CsAsBrF3 in P-1 by DFT (r2SCAN) => CBM effective mass 4.80 m0
Tl₂CdPuSe₄ in P2/m by r2SCAN+rVV10 => CBM effective mass 5.20 m0
Ba₆PoO₈ in Fm3̄m by DFT (r2SCAN) => CBM effective mass 0.73 m0
Ag3Zn2F8 in C2/m by DFT (r2SCAN) => CBM effective mass 26.00 m0
RbSrTiBr6 in Cc by r2SCAN+U+rVV10 => CBM effective mass 12.00 m0
K₃ErBi₂Te₆ in C2/m by r2SCAN+rVV10 => CBM effective mass 0.43 m0
C11H9BrN2O2 in P-1 by r2SCAN+rVV10 => CBM effective mass 8.30 m0
LiCrAs₂O₇ in C2 by r2SCAN+U => CBM effective mass 2.00 m0
Ca₅MgTe₆ in C2/m by r2SCAN+rVV10 => CBM effective mass 0.38 m0
KV(CO3)2 in P-1 by r2SCAN+U => CBM effective mass 5.80 m0
C₂₆H₃₀N₈O₆S₂ in P1̄ by r2SCAN+rVV10 => CBM effective mass 19.00 m0
At2Cl in C2 by r2SCAN+rVV10 => CBM effective mass 1.00 m0